Relaxed structures from a DFT study of these cases:
- a 2-atom Ir cluster on α-cristobalite SiO2(101) with 4.9 F per nm²
- a single Ir adatom on α-cristobalite SiO2(101) with 4.9 F per nm²
- a 3-atom Ir cluster on α-cristobalite SiO2(101) with 4.9 F per nm²
- a 4-atom Ir cluster on α-cristobalite SiO2(101) with 4.9 F per nm²
- a 5-atom Ir cluster on α-cristobalite SiO2(101) with 4.9 F per nm²
- a 6-atom Ir cluster on α-cristobalite SiO2(101) with 4.9 F per nm²

They can include metastable forms and reference structures, such as a clean host or a free molecule. Learned potentials proposed many of the starting structures, and made any amorphous part.

A slab (F8H8Ir5O56Si32, net moment 1 μB), relaxed in r2SCAN+rVV10 with the first 40 atoms held:
109
Lattice="12.8567 0 0 -2.0524 12.6918 0 0 0 26.7" pbc="T T F"
H 7.08 2.814 2
H 3.353 5.987 2
H -0.375 9.16 2
H 8.755 12.333 2
H 1.73 0.184 2.474
H 10.859 3.357 2.474
H 7.132 6.53 2.474
H 3.405 9.703 2.474
O 5.86 1.102 3.332
O 2.133 4.275 3.332
O 11.262 7.448 3.332
O 7.535 10.621 3.332
Si 6.589 2.542 3.355
Si 2.862 5.715 3.355
Si -0.866 8.888 3.355
Si 8.264 12.061 3.355
Si 2.254 0.294 3.843
O 9.267 0.518 3.774
Si 11.383 3.467 3.843
O 5.539 3.691 3.774
Si 7.656 6.64 3.843
O 1.812 6.864 3.774
Si 3.929 9.813 3.843
O 10.941 10.037 3.774
O 0 2.816 3.898
O 9.129 5.989 3.898
O 5.402 9.162 3.898
O 1.675 12.335 3.898
Si 5.232 0.017 4.345
O 2.383 1.84 4.29
Si 1.505 3.19 4.345
O 11.512 5.013 4.29
Si 10.634 6.363 4.345
O 7.785 8.186 4.29
Si 6.907 9.536 4.345
O 4.058 11.359 4.29
O 7.806 2.578 4.414
O 4.078 5.75 4.414
O 0.351 8.923 4.414
O 9.48 12.096 4.414
Si 9.106 1.722 4.839
Si 5.378 4.89 4.849
Si 1.647 8.073 4.839
O 10.41 2.674 4.866
O 6.68 5.845 4.86
O 2.954 9.021 4.869
Si 10.781 11.232 4.855
O -0.775 12.195 4.866
O 1.524 3.818 5.835
O 10.671 7.008 5.823
O 6.949 10.178 5.829
O 5.221 0.605 5.852
O 8.917 1.133 6.327
O 5.2 4.246 6.312
O 1.385 7.56 6.347
O 10.633 10.616 6.34
Si 4.685 0.359 7.35
O 0.285 2.055 7.311
Si 0.97 3.519 7.321
O 9.335 5.32 7.292
Si 10.083 6.754 7.303
O 5.614 8.49 7.288
Si 6.352 9.917 7.307
O 1.97 11.567 7.441
O -0.11 4.648 7.732
O 3.54 6.889 7.689
O 9.039 7.922 7.673
O 5.347 11.151 7.658
Si 9.551 1.33 7.801
O 3.618 1.493 7.76
Si 5.781 4.479 7.81
Si 2.076 7.531 7.799
O 11.002 0.635 7.892
O 7.253 3.816 7.942
Si -1.676 10.728 7.861
O -0.173 10.088 7.981
O 5.912 6.057 8.094
O 9.686 2.884 8.195
Si 12.522 0.956 8.314
Si 8.768 4.206 8.306
O -1.529 12.29 8.27
O 5.921 0.482 8.385
O 2.177 3.581 8.388
O 11.313 6.757 8.359
Si 4.984 7.405 8.364
O 2.26 9.083 8.417
O 7.57 10.007 8.399
Si 1.329 10.455 8.408
Si 5.2 12.35 8.722
O 8.553 0.582 8.825
Si 3.491 2.742 8.793
O 4.781 3.688 8.796
Si -0.265 5.874 8.776
O 1.083 6.767 8.805
O 10.17 9.962 8.843
Si 8.838 9.001 8.89
F 12.57 1.538 9.774
F 8.884 4.768 9.77
F 1.403 10.971 9.894
Ir 3.952 8.792 10.01
F 3.3 2.165 10.238
F -0.478 5.311 10.221
F 5.024 11.789 10.207
Ir 6.347 9.698 10.431
Ir 5.977 7.231 10.605
F 6.095 5.344 10.883
Ir 8.255 8.269 10.898
F 9.948 8.254 11.747
Ir 4.984 8.725 12.2

A slab (F8H8Ir6O56Si32, net moment 2 μB), relaxed in r2SCAN+rVV10 with the first 40 atoms held:
110
Lattice="12.8567 0 0 -2.0524 12.6918 0 0 0 26.7" pbc="T T F"
H 7.08 2.814 2
H 3.353 5.987 2
H -0.375 9.16 2
H 8.755 12.333 2
H 1.73 0.184 2.474
H 10.859 3.357 2.474
H 7.132 6.53 2.474
H 3.405 9.703 2.474
O 5.86 1.102 3.332
O 2.133 4.275 3.332
O 11.262 7.448 3.332
O 7.535 10.621 3.332
Si 6.589 2.542 3.355
Si 2.862 5.715 3.355
Si -0.866 8.888 3.355
Si 8.264 12.061 3.355
Si 2.254 0.294 3.843
O 9.267 0.518 3.774
Si 11.383 3.467 3.843
O 5.539 3.691 3.774
Si 7.656 6.64 3.843
O 1.812 6.864 3.774
Si 3.929 9.813 3.843
O 10.941 10.037 3.774
O 0 2.816 3.898
O 9.129 5.989 3.898
O 5.402 9.162 3.898
O 1.675 12.335 3.898
Si 5.232 0.017 4.345
O 2.383 1.84 4.29
Si 1.505 3.19 4.345
O 11.512 5.013 4.29
Si 10.634 6.363 4.345
O 7.785 8.186 4.29
Si 6.907 9.536 4.345
O 4.058 11.359 4.29
O 7.806 2.578 4.414
O 4.078 5.75 4.414
O 0.351 8.923 4.414
O 9.48 12.096 4.414
Si 9.105 1.719 4.846
Si 5.376 4.892 4.847
Si 1.648 8.064 4.846
Si 10.779 11.238 4.845
O 10.407 2.675 4.866
O 6.681 5.846 4.867
O 2.955 9.016 4.864
O -0.776 12.194 4.865
O 5.281 0.68 5.82
O 1.521 3.806 5.84
O 10.661 6.987 5.835
O 6.936 10.144 5.844
O 8.916 1.123 6.333
O 5.165 4.31 6.336
O 1.438 7.47 6.33
O 10.569 10.639 6.325
O 1.888 11.582 7.112
Si 4.67 0.328 7.272
O 0.162 2.124 7.322
Si 0.948 3.537 7.324
O 9.333 5.275 7.298
Si 10.088 6.706 7.314
O 5.635 8.415 7.319
Si 6.369 9.856 7.327
O 3.613 1.463 7.721
O -0.069 4.716 7.737
O 9.05 7.872 7.72
O 5.316 11.009 7.728
Si 9.478 1.275 7.842
Si 5.749 4.434 7.839
Si 2.032 7.638 7.826
Si -1.682 10.8 7.818
O 7.225 3.79 7.914
O 3.498 6.966 7.909
O -0.216 10.137 7.881
O 10.944 0.614 7.978
O 2.191 9.198 8.209
Si 1.306 10.539 8.207
O -1.538 12.361 8.207
Si 12.47 0.99 8.327
O 9.619 2.83 8.257
Si 8.737 4.172 8.31
O 5.871 5.978 8.304
Si 5.003 7.33 8.328
O 5.844 0.319 8.381
O 2.16 3.53 8.39
O 11.284 6.728 8.394
O 7.56 9.892 8.414
O 8.452 0.505 8.816
Si 3.464 2.673 8.78
O 4.768 3.612 8.815
Si -0.245 5.916 8.807
O 1.052 6.859 8.832
Si 8.893 9.07 8.791
O 10.16 10.05 8.813
Si 5.128 12.214 8.784
F 1.438 11.307 9.565
F 12.587 1.538 9.801
F 8.794 4.766 9.766
F 5.034 7.942 9.783
F 3.258 2.094 10.228
F -0.459 5.3 10.236
F 8.72 8.451 10.227
F 4.96 11.618 10.23
Ir -1.304 8.17 11.429
Ir 3.05 9.712 11.834
Ir -0.135 12.619 11.944
Ir 0.909 8.729 12.016
Ir -0.914 10.399 12.087
Ir 1.393 11.055 12.859

A slab (F8H8Ir6O56Si32, net moment 2 μB), relaxed in PBEsol with the first 40 atoms held:
110
Lattice="12.8567 0 0 -2.0524 12.6918 0 0 0 26.7" pbc="T T F"
H 7.08 2.814 2
H 3.353 5.987 2
H -0.375 9.16 2
H 8.755 12.333 2
H 1.73 0.184 2.474
H 10.859 3.357 2.474
H 7.132 6.53 2.474
H 3.405 9.703 2.474
O 5.86 1.102 3.332
O 2.133 4.275 3.332
O 11.262 7.448 3.332
O 7.535 10.621 3.332
Si 6.589 2.542 3.355
Si 2.862 5.715 3.355
Si -0.866 8.888 3.355
Si 8.264 12.061 3.355
Si 2.254 0.294 3.843
O 9.267 0.518 3.774
Si 11.383 3.467 3.843
O 5.539 3.691 3.774
Si 7.656 6.64 3.843
O 1.812 6.864 3.774
Si 3.929 9.813 3.843
O 10.941 10.037 3.774
O 0 2.816 3.898
O 9.129 5.989 3.898
O 5.402 9.162 3.898
O 1.675 12.335 3.898
Si 5.232 0.017 4.345
O 2.383 1.84 4.29
Si 1.505 3.19 4.345
O 11.512 5.013 4.29
Si 10.634 6.363 4.345
O 7.785 8.186 4.29
Si 6.907 9.536 4.345
O 4.058 11.359 4.29
O 7.806 2.578 4.414
O 4.078 5.75 4.414
O 0.351 8.923 4.414
O 9.48 12.096 4.414
Si 9.107 1.718 4.858
O 10.414 2.675 4.883
Si 5.379 4.891 4.859
O 6.687 5.848 4.883
Si 1.652 8.064 4.86
O 2.961 9.02 4.881
Si 10.781 11.236 4.859
O -0.769 12.195 4.882
O 5.269 0.651 5.842
O 1.529 3.81 5.847
O 10.663 6.986 5.845
O 6.939 10.149 5.851
O 8.904 1.13 6.354
O 5.175 4.309 6.358
O 1.448 7.48 6.357
O 10.573 10.649 6.354
Si 4.703 0.359 7.332
Si 0.973 3.545 7.346
Si 10.105 6.722 7.341
O 1.914 11.609 7.299
O 0.215 2.113 7.36
O 9.349 5.288 7.353
O 5.64 8.452 7.379
Si 6.389 9.888 7.352
O 3.649 1.518 7.75
O 9.059 7.89 7.744
O 5.34 11.056 7.747
O -0.074 4.711 7.751
O 10.973 0.604 7.945
Si 9.507 1.287 7.856
O 7.249 3.779 7.938
Si 5.777 4.452 7.861
O 3.524 6.956 7.933
Si 2.053 7.633 7.86
O -0.198 10.126 7.911
Si -1.666 10.802 7.852
O 9.668 2.842 8.282
O 5.931 6.003 8.31
O 2.213 9.187 8.29
Si 1.308 10.523 8.339
O -1.51 12.359 8.275
O 5.906 0.406 8.418
Si 12.485 0.992 8.365
O 2.188 3.587 8.416
Si 8.757 4.172 8.361
O 11.316 6.77 8.416
Si 5.027 7.338 8.375
O 7.596 9.944 8.43
Si 3.49 2.72 8.825
Si -0.234 5.913 8.829
Si 8.908 9.085 8.831
Si 5.169 12.253 8.826
O 8.514 0.525 8.879
O 4.795 3.668 8.876
O 1.08 6.842 8.875
O 10.203 10.04 8.877
F 12.529 1.546 9.845
F 8.799 4.735 9.837
F 1.358 11.163 9.778
F 5.052 7.902 9.856
F 3.273 2.133 10.272
F -0.47 5.297 10.266
F 8.698 8.476 10.27
F 4.973 11.652 10.271
Ir -0.991 7.914 11.859
Ir 3.231 9.505 12.248
Ir 1.196 8.384 12.429
Ir -0.71 10.026 12.754
Ir 0.107 12.209 12.782
Ir 1.771 10.79 13.463

A slab (F8H8Ir6O56Si32, net moment 2 μB), relaxed in rev-vdW-DF2 with the first 40 atoms held:
110
Lattice="12.8567 0 0 -2.0524 12.6918 0 0 0 26.7" pbc="T T F"
H 7.08 2.814 2
H 3.353 5.987 2
H -0.375 9.16 2
H 8.755 12.333 2
H 1.73 0.184 2.474
H 10.859 3.357 2.474
H 7.132 6.53 2.474
H 3.405 9.703 2.474
O 5.86 1.102 3.332
O 2.133 4.275 3.332
O 11.262 7.448 3.332
O 7.535 10.621 3.332
Si 6.589 2.542 3.355
Si 2.862 5.715 3.355
Si -0.866 8.888 3.355
Si 8.264 12.061 3.355
Si 2.254 0.294 3.843
O 9.267 0.518 3.774
Si 11.383 3.467 3.843
O 5.539 3.691 3.774
Si 7.656 6.64 3.843
O 1.812 6.864 3.774
Si 3.929 9.813 3.843
O 10.941 10.037 3.774
O 0 2.816 3.898
O 9.129 5.989 3.898
O 5.402 9.162 3.898
O 1.675 12.335 3.898
Si 5.232 0.017 4.345
O 2.383 1.84 4.29
Si 1.505 3.19 4.345
O 11.512 5.013 4.29
Si 10.634 6.363 4.345
O 7.785 8.186 4.29
Si 6.907 9.536 4.345
O 4.058 11.359 4.29
O 7.806 2.578 4.414
O 4.078 5.75 4.414
O 0.351 8.923 4.414
O 9.48 12.096 4.414
Si 9.105 1.715 4.864
O 10.416 2.675 4.893
Si 5.378 4.888 4.864
O 6.689 5.847 4.893
Si 1.65 8.061 4.866
O 2.963 9.019 4.892
Si 10.779 11.233 4.865
O -0.767 12.193 4.891
O 5.272 0.671 5.838
O 1.53 3.816 5.849
O 10.663 6.998 5.845
O 6.936 10.159 5.851
O 8.899 1.11 6.356
O 5.162 4.291 6.359
O 1.435 7.463 6.359
O 10.559 10.631 6.355
O 1.897 11.581 7.216
Si 4.674 0.343 7.313
O 0.197 2.095 7.335
Si 0.951 3.536 7.339
O 9.341 5.267 7.318
Si 10.085 6.714 7.333
O 5.632 8.424 7.342
Si 6.364 9.876 7.343
O 3.601 1.487 7.743
O -0.105 4.7 7.741
O 9.022 7.873 7.738
O 5.297 11.032 7.744
Si 9.498 1.26 7.864
O 7.245 3.746 7.934
Si 5.77 4.42 7.865
O 3.515 6.925 7.937
Si 2.044 7.611 7.864
O -0.207 10.088 7.905
Si -1.676 10.775 7.856
O 10.965 0.57 7.963
O 9.672 2.821 8.283
Si 8.758 4.155 8.343
O 5.928 5.975 8.314
O 2.217 9.172 8.283
Si 1.307 10.511 8.292
O -1.504 12.337 8.271
O 5.858 0.376 8.427
Si 12.485 0.971 8.355
O 2.159 3.57 8.426
O 11.286 6.756 8.426
Si 5.026 7.317 8.359
O 7.561 9.932 8.44
Si 3.461 2.693 8.825
Si -0.259 5.897 8.835
Si 8.875 9.068 8.832
Si 5.133 12.232 8.828
O 8.483 0.505 8.875
O 4.78 3.629 8.872
O 1.06 6.825 8.879
O 10.178 10.019 8.876
F 1.378 11.225 9.701
F 12.551 1.546 9.834
F 8.806 4.748 9.813
F 5.061 7.913 9.834
F 3.244 2.099 10.277
F -0.487 5.258 10.266
F 8.663 8.443 10.271
F 4.95 11.622 10.278
Ir -1.226 8.104 11.759
Ir 3.068 9.647 12.134
Ir 0.986 8.57 12.312
Ir -0.045 12.481 12.415
Ir -0.894 10.292 12.473
Ir 1.582 11.046 13.222
